A neutral O interstitial (O_{i}) in hexagonal La3CrAlS7 in P6_3, no. 173 (cell size N_atoms = 24) was studied in PBEsol+DMFT, where its largest long-lived d-shell local moment in the paramagnetic state equals 3.889 μ_B and its max. d-shell μ_inst equals 3.999 μ_B.
Within PBEsol+DMFT, the hexagonal Mn3Ge (10-11) surface in P6_3/mmc, no. 194 (slab thickness = 6.0 Å) is found to have a largest long-lived d-shell local moment in the paramagnetic state of 3.266 μ_B and a max. d-shell μ_inst of 3.478 μ_B.
monoclinic CaNb3O8 in Cm, no. 8 was studied in PBEsol+DMFT, where its largest long-lived d-shell local moment in the paramagnetic state equals 0.259 μ_B, its max. d-shell μ_inst equals 1.419 μ_B and its ratio of the quasiparticle effective mass to the band mass equals 1.172.
Within PBEsol+DMFT, orthorhombic WIrCo2 in Cmcm, no. 63 is found to have a largest long-lived d-shell local moment in the paramagnetic state of 0.291 μ_B, a max. d-shell μ_inst of 1.480 μ_B and a ratio of the quasiparticle effective mass to the band mass of 1.473.
hexagonal Fe9ReGe8 in P-62m, no. 189 (large pair separation) was studied in PBEsol+DMFT, where its largest long-lived d-shell local moment in the paramagnetic state equals 1.379 μ_B and its max. d-shell μ_inst equals 2.102 μ_B.
Within PBEsol+DMFT, Se substituting for S (site 1 of 2) in Cs2Ni3S4 in P63/mmc (1 in 16) is found to have a largest long-lived d-shell local moment in the paramagnetic state of 0.018 μ_B and a max. d-shell μ_inst of 0.959 μ_B.
Within PBEsol+DMFT, tetragonal Fe6Pt2PdNi in P4mm, no. 99 is found to have a largest long-lived d-shell local moment in the paramagnetic state of 2.624 μ_B and a max. d-shell μ_inst of 2.828 μ_B.
Fe substituting for Cr in Ta3Nb2CrC6 in P3m1 (1 in 4) was studied in PBEsol+DMFT, where its largest long-lived d-shell local moment in the paramagnetic state equals 1.758 μ_B and its max. d-shell μ_inst equals 2.444 μ_B.
the orthorhombic NiSbAs (100) surface in Pmn2_1, no. 31 (slab thickness = 9.3 Å) was studied in PBEsol+DMFT, where its largest long-lived d-shell local moment in the paramagnetic state equals 0.093 μ_B, its max. d-shell μ_inst equals 1.001 μ_B and its ratio of the quasiparticle effective mass to the band mass equals 1.131.
Within PBEsol+DMFT, a neutral La vacancy defect (Va_{La}) in tetragonal LaVNiP2 in I-4m2, no. 119 (cell size N_atoms = 25) is found to have a largest long-lived d-shell local moment in the paramagnetic state of 0.616 μ_B and a max. d-shell μ_inst of 1.951 μ_B.
A Zr atom occupying a W lattice site (Zr_{W}) (site 1 of 3) in hexagonal W5Mo2C7 in P-6m2, no. 187 (dopant: Zr, 20%) was studied in PBEsol+DMFT, where its largest long-lived d-shell local moment in the paramagnetic state equals 0.000 μ_B and its max. d-shell μ_inst equals 1.708 μ_B.
Neutral antisite vanadium on the Fe sublattice in hexagonal VFeSb in P6_3/mmc, no. 194 (cell size N_atoms = 36) was studied in PBEsol+DMFT, where its largest long-lived d-shell local moment in the paramagnetic state equals 0.913 μ_B and its max. d-shell μ_inst equals 2.098 μ_B.
the tetragonal MnAlSi (001) surface in P4/nmm, no. 129 (slab thickness = 5.7 Å) was studied in PBEsol+DMFT, where its largest long-lived d-shell local moment in the paramagnetic state equals 1.671 μ_B and its max. d-shell μ_inst equals 2.422 μ_B.
Within PBEsol+DMFT, rhombohedral Sr2MgRhO6 in R-3, no. 148 (remark: not the ground state) is found to have a largest long-lived d-shell local moment in the paramagnetic state of 1.562 μ_B and a max. d-shell μ_inst of 2.087 μ_B.
triclinic NiTeBr in P-1, no. 2 was studied in PBEsol+DMFT, where its largest long-lived d-shell local moment in the paramagnetic state equals 0.191 μ_B, its max. d-shell μ_inst equals 1.015 μ_B and its ratio of the quasiparticle effective mass to the band mass equals 1.352.
tetragonal CoGa4Al in I4/mcm, no. 140 was studied in PBEsol+DMFT, where its largest long-lived d-shell local moment in the paramagnetic state equals 0.081 μ_B and its max. d-shell μ_inst equals 1.349 μ_B.